Calculated properties

CsKSe in F-43m, No. 216, (110) surface plane, 11.3 Å slab
functional: AM05
remark: doubtful: it includes the strain energy of another functional's geometry
specific surface energy: 0.14 J m⁻²

MoSi2-type Au2Al, (001) surface plane, 13.1 Å slab
functional: r²SCAN
mean density of states in a window of roughly ±0.2 eV centred on E_F: 0.255 states/eV per atom

LiAlPI in R3m, No. 160
functional: vdW-DF-cx
remark: doubtful
mean density of states in a window of roughly ±0.2 eV centred on E_F: 0.127 states/eV per atom

LaHg in P4/mmm, No. 123, Cd substitutional on Hg, biaxial ε_∥ = +3% on (001), 12.5% Cd
functional: PBEsol
unit-cell parameter a: 3.957 angstrom
cell length c: 3.661 angstrom
⟨d_NN⟩ (dopant site, 14-fold coordination): 3.566 angstrom
relative change in volume per atom: 0.121 %

ordered Zr0.25Ti0.75O2 in Pm, No. 6, neutral missing Ti atom (site 1 of 3), 24-atom supercell, referenced to the pure elements
functional: PBEsol
defect formation enthalpy ΔH_f: 13.91 eV

germanium, (111) surface plane, H-terminated 13.3 Å slab
functional: PBE
electron affinity (EA): 4.21 eV

ordered LiTa0.5Nb0.5O3 in Amm2, No. 38
functional: PBE
lowest optical phonon frequency at Γ (imaginary shown as negative): 72.91 1/cm
relative permittivity ε_r (electronic contribution, averaged over directions): 3.301
mean long-wavelength refractive index: 1.817

VW2N3 in Amm2, No. 38
functional: vdW-DF-cx
mean density of states in a window of roughly ±0.4 eV centred on E_F: 0.489 states/eV per atom